DFT results

r2SCAN run on CaV4O11 (space group C2/m), (20-1) surface finished: surface energy = 0.39 J/m²
r2SCAN run on CaMg2Bi2 (space group P-3m1), (10-11) surface finished: ionization energy = 3.95 eV
r2SCAN run on ZnBe4Te5 (space group P3m1) finished: magnetic moment = 0.00 μB per atom
HSE06 run on LiCuTiO3 (space group R3c) finished: formation energy = -2.06 eV per atom
HSE06 run on ordered Ge0.0625Si0.9375C (space group P-42m) finished: calculated band gap with spin-orbit coupling = 2.25 eV, density = 3.43 g/cm³, energy above competing phases = 27 meV/atom
r2SCAN+U run on WSi2O6 (space group C2/c) (remark: the magnetic order is undecided) finished: magnetic moment = 0.22 μB per atom
r2SCAN run on TiTaC2 (space group P4/mmm) finished: density = 9.85 g/cm³, energy above competing phases = -1 meV/atom, cohesive energy = 7.87 eV/atom, states at Fermi level = 0.29 per eV per atom
r2SCAN run on TiWP4 (space group Cm) finished: formation energy = -0.64 eV per atom
r2SCAN run on Cu2ZnSiTe3S (space group Cm) finished: lattice thermal conductivity in its best direction at 300 K by the Boltzmann equation in r2SCAN = 6.51 W/(m K)
PBEsol run on Sc2ZrC4 (space group P4/mmm) finished: density = 4.66 g/cm³, energy above competing phases = 1 meV/atom, states at Fermi level = 0.35 per eV per atom
r2SCAN run on Cu2HgSnSe2S2 (space group C2) finished: shear modulus = 23 GPa, Young's modulus = 62 GPa
r2SCAN+rVV10 run on HgZn2Te2I2 (space group P-4m2) finished: shear modulus = 12 GPa, Young's modulus = 31 GPa
r2SCAN, from the optical spectrum run on rhenium(IV) oxide (space group P42/mnm) finished: plasma energy of the free electrons = 5.34 eV
r2SCAN run on pseudobrookite-type magnesium dititanate finished: density = 3.66 g/cm³, cohesive energy = 6.44 eV/atom; vs measured: density 3.58 g/cm³
r2SCAN+rVV10 run on W3O5(PO4)2 (space group P21/c) finished: bulk modulus = 78 GPa
r2SCAN+U run on NiAlO2 (space group P21/m) finished: bulk modulus = 177 GPa
r2SCAN run on Nb3Mo4 (space group R-3m), (10-17) surface finished: work function = 4.51 eV
r2SCAN+U run on Mg2FeNb2O8 (space group C2/c) finished: density = 4.76 g/cm³, energy above competing phases = 10 meV/atom
r2SCAN run on Sr4V3O10 (space group I4/mmm) finished: density = 5.37 g/cm³, energy above competing phases = 0 meV/atom, cohesive energy = 5.96 eV/atom
an optimally tuned hybrid (PBE-based) run on LiBO2 (space group I-42d) finished: calculated excess of the least direct gap over the band gap, by the optimally tuned hybrid = 0.05 eV, tuned share of exact exchange at short range = 35.9 %, spread of the Wannier function that it's tuned on = 1.95 Å²
derived from AMSET without the carriers' screening of phonons (r2SCAN's bands fitted to HSE06's, with spin-orbit coupling), and from the phonons' Boltzmann equation (r2SCAN) run on Pd3TeO6 (space group C2/m), temperature: 300 finished: peak figure of merit with electrons at 900 K for the lattice scaled from 300 K = 0.15
HSE06 run on AgBe3AlO5 (space group R-3m) finished: calculated least direct gap = 4.11 eV
r2SCAN+U run on TlCuO (space group P21/m) finished: formation energy = -0.62 eV per atom
r2SCAN+rVV10 run on Cs3InAs2 (space group Pbca) finished: formation energy = -0.60 eV per atom
r2SCAN+rVV10 run on Mg3GeSbN5 (space group P21) finished: magnetic moment = 0.00 μB per atom
r2SCAN run on MgNiF6 (space group R-3), temperature: 300 finished: lattice thermal conductivity in its best direction at 300 K by the Boltzmann equation in r2SCAN = 12.24 W/(m K), mean lattice thermal conductivity with one isotope of each element at 300 K by the Boltzmann equation in r2SCAN = 10.28 W/(m K), share of the heat-carrying phonons' scattering that is by four-phonon collisions at 300 K by the Boltzmann equation in r2SCAN = 10.8 %, free path beyond which half of the heat is carried at 300 K by the Boltzmann equation in r2SCAN = 36.8 nm, lattice thermal conductivity along a at 300 K by the Boltzmann equation in r2SCAN = 9.21 W/(m K), lattice thermal conductivity along b at 300 K by the Boltzmann equation in r2SCAN = 9.21 W/(m K)
PBEsol run on Y4BS3 (space group Pm-3m) finished: bulk modulus = 103 GPa
G0W0 from r2SCAN (with r2SCAN's spin-orbit coupling added) run on ZnBeVBO6 (space group C2) finished: calculated least direct gap by G0W0 with spin-orbit coupling = 4.87 eV, calculated excess of the least direct gap over the band gap by G0W0 with spin-orbit coupling = 0.21 eV
r2SCAN run on Ta2W3Si10 (space group C2/m), (24-1) surface finished: work function = 4.42 eV
r2SCAN run on Cs4NiPdBiP3 (space group Amm2) finished: volume = 33.8 Å³ per atom
r2SCAN run on Ba2Ge (space group Fm-3m) finished: calculated least direct gap = 0.17 eV
r2SCAN+rVV10 run on In3Al2BiSb4 (space group R3m) finished: energy above competing phases = 26 meV/atom